Calculated properties

| compound | symmetry | system | functional | remark | result | expt. |
|---|---|---|---|---|---|---|
| CdAs$_2$ | No. 33 | (100) facet, film 10.3 angstroms in thickness | HSE06 | doubtful: it includes the strain energy of another functional's geometry | surface energy 0.31 J/m2 | - |
| ordered In$_{0.375}$Ga$_{0.625}$P$_{0.875}$As$_{0.125}$ | No. 25 | neutral In-on-P antisite defect (site 1 of 7), 32-atom supercell | OFR2 | - | computed gap between filled and empty levels 0.000 eV | - |
| CdAlAsSe | No. 160 | (11-20) facet, film 8.2 angstroms in thickness | PBEsol+D3 | - | ionization energy 5.51 eV | - |
| SrAuSi | No. 194 | - | r²SCAN+SOC | doubtful | density of states within about 0.4 eV of the Fermi level 0.589 states/eV per atom | - |
| SbNS | P21/c | - | LDA | - | hole mass (harmonic mean over directions) 0.373 m_e | - |
| ScZrNi$_2$ | No. 225 | (110) facet, film 11.1 angstroms in thickness | PBEsol | - | density of states within about 0.2 eV of the Fermi level 0.869 states/eV per atom | - |
| Ni6GeTe2 | I4mm | (100) surface, 3.7 Å film | PBEsol | - | density of states within about 0.2 eV of the Fermi level 1.170 states/eV per atom | - |
| Y$_5$ScSb$_6$ | No. 12 | - | HSE12s | - | density of states within about 0.4 eV of the Fermi level 0.097 states/eV per atom | - |
| CoPSe | P213 | (001) surface, 8.3 Å film | r2SCAN | - | ionization energy 5.17 eV | - |
| Hf$_5$TiCN$_5$ | No. 6 | neutral C-on-N antisite defect (site 4 of 5), 24 atoms per supercell, pure elements as reference | PBEsol | - | formation energy 1.50 eV | - |
| AgTlS$_2$ | No. 12 | - | PBEsol | - | bulk modulus 78 GPa | - |
| Sb2SeTe2 | P-1 | neutral Sb-on-Te antisite (site 1 of 3), 30-atom cell, from the pure elements | r²SCAN+D3(BJ) | - | formation energy 0.82 eV | - |
| α-UO$_3$ | No. 164 | - | r²SCAN+D3(BJ) | doubtful: it includes the strain energy of another functional's geometry | formation energy -3.17 eV/atom | UO3 (orthorhombic): formation enthalpy -1223.8 kJ/mol, or -3.171 eV/atom (298 K) |
| LaCO | No. 12 | As-on-C substitution, sublattice concentration 1/8 | r2SCAN | - | net spin moment of the cell 1 μB; largest spin moment on one atom 0.245 μB | - |
| Ag$_2$CrGaO$_4$ | No. 12 | neutral vacant Ag site, 32-atom supercell | LDA | doubtful | net spin moment of the cell 0.196 μB; largest spin moment on one atom 2.508 μB | - |
| BaSr$_3$Sb$_2$O | No. 107 | F-on-O substitution, sublattice concentration 1/5 | HSE06 | - | computed widest gap near the Fermi level 1.294 eV; computed gap between filled and empty levels 0.000 eV | - |
| Zr$_5$Si$_3$N | No. 162 | neutral vacant N site, 54 atoms per supercell, pure elements as reference | GAM | doubtful: it includes the strain energy of another functional's geometry | formation energy 1.49 eV | - |
| Fr$_2$Na$_3$I$_5$ | No. 12 | Mg-on-Na substitution (6-fold site), sublattice concentration 1/9 | r²SCAN+D3(BJ) | - | computed widest gap near the Fermi level 2.721 eV; computed gap between filled and empty levels 0.855 eV | - |
| Ta4VN5 | P-6m2 | Bi substituting for V, 1 in 4 | r2SCAN | - | density of states within about 0.4 eV of the Fermi level 0.183 states/eV per atom | - |
| benitoite-type BaSi$_4$O$_9$ | - | Ru-on-Si substitution (4-fold site), sublattice concentration 1/8 | OFR2 | doubtful: it includes the strain energy of another functional's geometry | substitution energy 6.85 eV | - |
| BaLa$_3$ | - | (11-20) film, thickness ~11 Å, Ca replacing the outermost Ba atoms | HSE12s | - | work function 2.90 eV | - |
| Ti$_3$Nb$_2$Ru$_6$Al | No. 25 | neutral vacant Ti site (next to 1 Al, 1 Nb, 8 Ru and 4 Ti), 24 atoms per supercell, pure elements as reference | r2SCAN | - | formation energy 3.57 eV | - |
| MgSc$_2$Ni | No. 123 | - | PBEsol | - | elastic Debye temperature 340.7 K | - |
| Ca2SnO4 | Imma | V substituting for Sn, 1 in 4 | TASK | - | net spin moment of the cell 1 μB; largest spin moment on one atom 1.127 μB | - |